gaseous Sc(SMe)3, name: tris(methanethiolato)scandium | binary-encounter-Bethe (BEB) theory on Hartree-Fock orbitals with an ωB97M-V threshold (remark: not checked against measurements) | peak total electron-impact ionization cross section 23.8 Å² | electron energy at the peak of the ionization cross section 64 eV
hydroxylated anatase TiO2(001) slab with 4.7 terminally bound OH per nm² of surface, surface Ti atom (bonded to 6 O; 1.5 Å below the adsorbate-free surface's top heavy atom) beside intact adsorbed SiCl4, coverage 0.78 per nm² | PBEsol ΔSCF on r2SCAN+rVV10 geometries (remark: its lab check passed, but had no case like this; the real surface's full reconstruction is left out; less sure, as electrons probably drifted into a level that the hole pulls down; less sure for a transition metal in a compound) | core-level Ti 2p3/2 binding-energy shift (relative to the substrate's own line) -0.14 eV
hydroxylated monoclinic HfO2(-111), with 2.3 terminal OH and 2.3 bridging OH per nm², reaction O-TiCl3* + H2O → O-TiCl2(OH)* + HCl (co-reactant's ligand exchange; following O-H* + TiCl4 → O-TiCl3* + HCl; the grafted Ti is bonded to two O of the surface), 1.31 nm² cell | RPBE//r2SCAN+rVV10 (remark: not checked against measurements) | adsorption energy before reaction (negative if bound) -0.79 eV | reaction energy (from the separated reactants to the separated products) 0.25 eV | reaction energy (from the separated reactants to the separated products, at the best site found) -0.24 eV
zinc-blende BN, Be_{B}–Mg_{B}, in its lowest form at each charge | DFT-r2SCAN (remark: the pair may not be bound; not checked against measurements) | transition level above valence band (-1/-2) 1.40 eV | pressure coefficient of the transition level's height above the valence band (-1/-2) 5 meV/GPa | pressure coefficient of the transition level's depth below the conduction band (-1/-2) -2 meV/GPa
pristine TiN (100) facet, surface Ti atom (bonded to 5 N, and to Co and C of the adsorbate; 0.3 Å above the adsorbate-free surface's top heavy atom) beside the adsorbed product of the step CoCp(CO)2 → Co(C5H5)(CO)* + CO*, coverage 0.86 per nm² | r2SCAN+rVV10 (remark: the product may have lower forms) | shortest bond length Ti-N 2.12 Å | longest bond length Ti-N 2.39 Å | bond length Ti-Co (to the adsorbate) 2.37 Å | bond length Ti-C (to the adsorbate) 2.52 Å
bare (-111) surface of monoclinic ZrO2, N atom (in C2H6N; bonded to 2 C, and to Zr of the surface; N-C 1.43 to 1.45 Å, N-surface Zr 2.13 Å) of the adsorbed product of the step Hf(NMe2)3* → Hf(NMe2)2* + NMe2* (earlier: Hf(NMe2)4 dissociates at its bond to NMe2), coverage 0.75 per nm² | r2SCAN ΔSCF on r2SCAN+rVV10 geometries (remark: its lab check passed, but had no case like this; the product may have lower forms) | core-level N 1s binding energy (from the vacuum level of the adsorbate-free surface, calibrated to one measured line) 402.64 eV
aqueous etch step in which F⁻ breaks the Si-O bond of Si(OH)3-OH, 1 further explicit water, etchant at 1 mol/L, associative path | r2SCAN-D4/SMD//B3LYP-D4 (remark: this method missed its lab check; the change with temperature is unreliable; with so few waters the barrier may be far off) | log10 of the Eyring rate per bond in s⁻¹ (80 °C, 1 mol/L of etchant) 4.5
lone Zr ad-atom on Cu(110) | DFT-PBEsol (remark: the same calculation in r2SCAN+rVV10 missed its lab check on barriers; the adatom is metastable, as it's lower once it enters or rearranges the surface) | hopping diffusion barrier in the easiest direction 0.032 eV | hopping diffusion barrier in the second easiest direction 1.968 eV | barrier for exchange with a surface atom 0.034 eV
clean W(110), C atom (bonded to 3 H and C; 4.2 Å above the adsorbate-free surface's top heavy atom) of intact adsorbed ZnEt2, coverage 0.88 per nm² | r2SCAN ΔSCF on r2SCAN+rVV10 geometries (remark: its lab check passed, but had no case like this; at best metastable, as a reacted form is lower; a charge-transfer final state, so the main line may lie higher) | core-level C 1s binding energy (from the Fermi level, calibrated to one measured line) 284.30 eV
the gas-phase dissociative ionization e⁻ + MnCp(CO)(NH3) → MnCp(NH3) + CO⁺ + 2 e⁻ | r2SCAN-D4//ωB97X-D3(BJ) (remark: not checked against measurements; a ground state's spin is unsure) | thermochemical threshold energy at 0 K 15.55 eV
GaAs (space group F-43m, #216), ordered substitutional alloy with Te occupying 1/8 of the As sites, neutral Ga8As7Te cell of symmetry F-43m | DFT-r2SCAN | mean lattice constant a (of the host's cell) 5.770 Å
amorphous oxide with a metal composition of In:Ga:Zn = 1:1:4, O atom (of a hydroxyl; neighbours Zn at 1.97 Å (which has 5 O), Zn at 2.07 Å (5 O), Zn at 2.09 Å (5 O); H at 0.970 Å; 0.97 Å from the defect) at interstitial H (charge +1; as a hydroxyl; nearest metals Zn at 2.4 Å, Zn at 2.4 Å, Zn at 2.5 Å, Zn at 2.7 Å and In at 2.7 Å) | r2SCAN with half a core hole (remark: such values missed their lab check; a learned potential made the glass) | shift of the onset of the O K-edge absorption (relative to the same atom without the defect) 2.11 eV | shift of the centroid of the O K-edge absorption (relative to the same atom without the defect) 1.13 eV